Task: estimate the r²SCAN+rVV10 result for a single Ag adatom on bare TaC(100).
Answer: distance to the nearest C atom (at the easiest hop's saddle) 2.35 Å, height above the clean surface's outermost atom (at the easiest hop's saddle) 2.19 Å, Bader charge (at the easiest hop's saddle) -0.15 e and magnitude of its Hirshfeld spin moment (at the easiest hop's saddle) 0.00 μB